Calculated properties

LaRh3BAs [Cmcm] by r2SCAN -> EFG V_zz (La) -5.63 ×10²¹ V/m², lanthanum electric field gradient (EFG) asymmetry parameter 0.84, magnitude of the La quadrupole coupling constant 28.1 MHz, highest ν_NQR(La) 5.56 MHz, EFG V_zz (B) 0.53 ×10²¹ V/m², boron electric field gradient (EFG) asymmetry parameter 0.44
CsTm2Cu3Se5 [Cmcm] by r2SCAN -> formation energy from the elements -1.3 eV per atom
Al2V5 [#12] by r2SCAN -> N(E_F) 0.58 per eV per atom
Al2Ga2La [#129] by r2SCAN -> width of the photon-energy range with hyperbolic dispersion 0.00 eV, mean interband ε″ (800–2500 nm) 51